Computed values

AsP [P3m1, No. 156] / r2SCAN+D4 / bulk modulus B 29 GPa